Computed values

## thermal ALD of NiSi on Ni/Si-terminated NiSi(111) from NiCp2, then SiH2Cl2, doses: 10 Pa for 2 s then 100 Pa for 10 s, with 5 s purges
a mean-field microkinetic model on RPBE//rev-vdW-DF2 (worse than guessing on published processes) results
remark: this model missed its lab check; the model has no sink for the precursor's carbon, so any that stays limits growth; some by-products' volatility is assumed; no growth of NiSi; that may be false, as this functional puts deposition too far uphill
net Ni growth per cycle (100 °C): 0.00 atoms/nm²
net Si growth per cycle (100 °C): 0.00 atoms/nm²
net Ni growth per cycle (200 °C): 0.00 atoms/nm²
net Si growth per cycle (200 °C): 0.00 atoms/nm²
net Ni growth per cycle (300 °C): 0.00 atoms/nm²
net Si growth per cycle (300 °C): 0.00 atoms/nm²